Computed values

crystal	symmetry	system	functional	remark	result
m-HfO2	-	sulfur substitutional on oxygen adjacent to a strontium substitutional on hafnium	HSE06	the host may rearrange around Sr_Hf(0)	binding energy (positive if they attract) (between neutral defects) 3.32 eV
hexagonal GaN	-	cadmium substitutional on gallium adjacent to a magnesium substitutional on gallium	HSE06	-	binding energy (positive if they attract) (Fermi level at the valence band's top) 0.40 eV; binding energy (positive if they attract) (Fermi level at mid-gap) -0.50 eV; binding energy (positive if they attract) (Fermi level at the conduction band's bottom) -0.50 eV; binding energy (positive if they attract) (between neutral defects) 0.40 eV
ZB GaAs	-	oxygen substitutional on arsenic adjacent to a missing arsenic atom	HSE06	O_As–v_As(-2) can rearrange into a lower defect; the host may rearrange around O_As–v_As(-2); O_As–v_As can rearrange into a lower defect; the host may rearrange around O_As(-1); v_As can rearrange into a lower defect	binding energy (positive if they attract) (O_As(-1) + v_As(-1) → O_As–v_As(-2)) 0.70 eV
diamond cubic Si	Fd-3m	Zn on Si's site next to interstitial C	r²SCAN	Zn_Si–C_i(+1) can rearrange into a lower defect; Zn_Si–C_i(+1) has rearranged away from the named sites; the host may rearrange around Zn_Si–C_i(+1); Zn_Si–C_i can rearrange into a lower defect	binding energy (positive if they attract) (Zn_Si(0) + C_i(+1) → Zn_Si–C_i(+1)) 1.38 eV